Computed values

1. karelianite (vanadium sesquioxide), W-on-vanadium substitution, on 1 of 16 sublattice sites: MVS density of states within about 0.4 eV of the Fermi level 0.577 states/eV per atom, spin polarisation near the Fermi level 91.81 %, net spin moment of the cell 26.99 μB, largest spin moment on one atom 1.848 μB
2. Co4CN (No. 43): LAK (remark: doubtful: it includes the strain energy of another functional's geometry) energy of mixing from Co2N and Co2C in the Pnnm structure -7.059 meV/atom
3. YZnGa3(100) (No. 107), 6.2 Å thick film: LDA (remark: doubtful: it includes the strain energy of another functional's geometry) surface energy 1.14 J/m²
4. Sc3S2(0001) (No. 167), 11.7 Å thick film: HSE06 calculated band gap 0.00 eV
5. Mg5Rh6Sn(010) (No. 65), 6.6 Å thick film: r²SCAN surface energy 1.79 J/m²
6. Sc2TeSe(11-20) (No. 187), 7.7 Å thick film: v2-sregTM work function 3.50 eV
7. SrRhBi (P21/m), (010) surface, 11.3 Å film: HSE06 (remark: doubtful: it includes the strain energy of another functional's geometry) surface energy 0.89 J/m²
8. Ag3SiTe4 (I-42m), Ga substituting for Si, 1 in 5: PET-OMAD-S (machine-learned potential) substitution energy -0.28 eV
9. BiAsSe3 (No. 160): HSE06 calculated smallest direct gap 0.753 eV
10. Mg2Zn5O7 (No. 12), Ga-on-Zn substitution (site 1 of 3), on 1 of 15 sublattice sites: GGA-PBEsol (remark: doubtful) substitution energy 0.51 eV
11. NbCrN (P4/nmm), (101) surface, 5.5 Å film: HISS density of states within about 0.2 eV of the Fermi level 0.278 states/eV per atom
12. Y2ZnSn(010) (No. 11), 8.4 Å thick film: r²SCAN+rVV10 surface energy 1.31 J/m²
13. Ba2ScZrO6 (Fm-3m), Hf substituting for Zr, 1 in 4: r²SCAN (remark: doubtful) substitution energy -0.29 eV
14. CsRb4Br5 (No. 139): r²SCAN+SOC (remark: doubtful: it includes the strain energy of another functional's geometry) formation energy -2.08 eV per atom
15. Ca4LaB3O10 (No. 8), Cl-on-O substitution (site 2 of 6), on 1 of 20 sublattice sites: r²SCAN substitution energy 5.00 eV
16. Sc2Rh3Sn2 (R3m), Si substituting for Sn (11-fold site), 1 in 8: HSE06 substitution energy 0.28 eV